First-principles data

r2SCAN+U run on Fe13O15 (P-1, no. 2) finished: largest local moment = 3.95 μ_B, J_s = 0.00 T, magnetic energy difference ΔE = E_other − E_FM (lowest-energy other order) = -65 meV per magnetic atom